Calculated properties

crystal	symmetry	system	method	remark	result	measured
CrRu2Zn	P4/mmm, No. 123	-	DFT-HSE06	doubtful: it includes the strain energy of another functional's geometry	formation enthalpy 0.22 eV per atom	-
Hf2CuAs4	P-4m2	neutral As-on-Cu antisite, 28-atom cell, from the pure elements	DFT-PBEsol	doubtful	ΔEf 2.48 eV	-
TiCo2Pt	P4/mmm, No. 123	-	r2SCAN+rVV10	-	N(E) within ~0.4 eV of EF 0.764 states/eV per atom	-
TiNb2N3	P-6m2	-	BEEF-vdW	-	N(E) within ~0.2 eV of EF 0.426 states/eV per atom	-
ScTe4 (100) surface	P4/mcc, No. 124	12.6 Å thin film	DFT-HSE06	doubtful: it includes the strain energy of another functional's geometry	specific surface energy 0.10 J m⁻²	-
potassium plumbite (K2PbO2)	P-1, No. 2	F_O (site 1 of 4), 1-in-16 replacement	GW (G0W0 from r2SCAN)	-	theoretical energy separation between the highest filled and lowest empty states 2.042 eV	-
Ru2RhCoAl4	R3m, No. 160	Ni_Ru (8-fold site), 1-in-8 replacement	DFT-PBEsol	-	N(E) within ~0.4 eV of EF 0.453 states/eV per atom	-
In4Al4P6SbAs	Cm	-	DFT-r2SCAN	-	formation enthalpy -0.44 eV per atom	-
Zn2SnSiP4	C2, No. 5	-	M06-SX	-	theoretical energy gap 2.18 eV	-
Mg2Y3Au3In	Cm, No. 8	Hg_Au (next to 2 In, 4 Mg and 3 Y), 1-in-9 replacement	DFT-PBEsol	-	N(E) within ~0.4 eV of EF 0.628 states/eV per atom	-
Hg3ZnSe2Te2	R3m, No. 160	-	AM05	doubtful: it includes the strain energy of another functional's geometry	formation enthalpy -0.20 eV per atom	-
TaCu3	P4/mmm, No. 123	neutral V_Cu (8-fold site), cell size N_atoms = 32	DFT-r2SCAN	-	N(E) within ~0.4 eV of EF 0.579 states/eV per atom	-
LiCu3MnS4	P-43m, No. 215	neutral Cu_Mn, cell size N_atoms = 36	PBEsol+DMFT	-	maximum dynamically screened moment of a d shell in the paramagnetic state 3.396 μB; largest instantaneous d-shell magnetic moment 3.612 μB	-
Ca6Mg3Cu10Au2Ga9	C222, No. 21	near configuration	vdW-DF2	-	N(E) within ~0.4 eV of EF 0.481 states/eV per atom	-
CsVCl6	F-43m, No. 216	-	HISS	-	theoretical energy gap 2.63 eV	-
InSnTe	R-3m, No. 166	freestanding sheet, 1-layer-thick film	HSEsol	-	theoretical minimum vertical band gap 0.784 eV	-
CsK2Sb	Fm-3m	-	TASK	-	theoretical widest DOS gap near the Fermi level EF 3.032 eV; theoretical energy separation between the highest filled and lowest empty states 3.032 eV	band gap 1.0 eV
ordered Sr0.5Ca0.5O	P4/mmm, No. 123	neutral Ca_i, 32-atom cell, chemical potentials of the pure elements	DFT-r2SCAN	-	ΔEf 6.15 eV	-
NaScIn2Cl6	R3, No. 146	Te_Cl (next to 1 Na and 1 Sc), 1-in-18 replacement	DFT (LDA)	doubtful	total magnetization of the cell 0.107 μB; largest on-site spin moment 0.020 μB	-
Mn2CoSn	F-43m, No. 216	Mo_Mn (next to 4 Co and 4 Mn), 1-in-16 replacement	DFT-HSE06	-	N(E) within ~0.4 eV of EF 0.195 states/eV per atom; spin polarization around the Fermi energy 6.46 %; total magnetization of the cell 71 μB; largest on-site spin moment 3.987 μB	-
CaAg2Zn2	I4/mmm	neutral Ag vacancy, 25-atom cell, from the pure elements	MS-B86bl	doubtful: it includes the strain energy of another functional's geometry	ΔEf 0.84 eV	-
In2SiO5	P-1, No. 2	neutral V_O (site 9 of 10), cell size N_atoms = 32	DD-r2SCANH	-	theoretical widest DOS gap near the Fermi level EF 4.521 eV; theoretical energy separation between the highest filled and lowest empty states 4.521 eV	-
LaPdRh3Hg	R3m, No. 160	-	PBEsol+SOC	doubtful: it includes the strain energy of another functional's geometry	formation enthalpy -0.33 eV per atom	-
Fe2Hf3Si4	C2/m, No. 12	neutral Fe_Si (next to 1 Fe and 2 Si), cell size N_atoms = 36	DFT-PBEsol	-	mean outward NN displacement Δr around the defect -0.052 Å; max. displacement of host atoms 0.102 Å	-
Pt2Ni3GeSi3	Amm2, No. 38	-	DFT-r2SCAN	-	cell volume per atom 13.0 Å³ per atom	-
Y3Zn2Si4	C2/m	-	vdW-DF2	-	N(E) within ~0.2 eV of EF 0.324 states/eV per atom	-
UNi2P2 (100) surface	I4/mmm, No. 139	5.6 Å thin film	DFT (LDA)	doubtful	magnetic moment per atom 0.40 μB/atom	-
NaCl-type thorium mononitride (001) surface	-	15.4 Å thin film	HISS	doubtful: it includes the strain energy of another functional's geometry	specific surface energy 1.30 J m⁻²	-
Ni6HfGe4	P-6m2, No. 187	-	mBEEF	-	N(E) within ~0.4 eV of EF 0.488 states/eV per atom	-
Mo2RuTe4 (100) surface	P-1, No. 2	13.8 Å thin film	DFT (LDA)	-	electron affinity χ 4.59 eV	-
Sc2Zr3N4 (10-10) surface	P-3m1, No. 164	11.1 Å thin film	HISS	-	theoretical energy gap 0.00 eV	-
Ti4C2SnPb	P2/m, No. 10	-	DFT-r2SCAN	-	N(E) within ~0.4 eV of EF 0.600 states/eV per atom; VRH shear modulus G 62.82 GPa; polycrystalline Young's modulus (Hill) 162.2 GPa; ΔH_mix relative to Ti2CSn (R-3m) and Ti2CPb (R-3m) 3.771 meV/atom; Poisson's ratio (Hill) 0.291; longitudinal wave velocity of the polycrystalline aggregate 5.409 km/s	-